Calculated properties

Formula; Case; Functional; Remark; Enthalpy relative to the separated reactants at 298 K [kJ/mol]
reactant-side complex on the gas-phase abstraction pathway from Ta(CH3)3Cl2 + Cl to Ta(CH2)(CH3)2Cl2 + HCl; spin-1/2 state; ωB97M-V//ωB97X-D3(BJ); not checked against measurements; -27.5